Computed values

[PBE+D3(BJ)] CaGeN₂ [#122], Ga(Ge), 1/8 substitution (remark: doubtful: it includes the strain energy of another functional's geometry): substitution energy = 1.3 eV